Q: What does r²SCAN give for Al3CuMoNb [P63mc, hexagonal]?
A: The formation energy per atom is -0.38 eV/atom.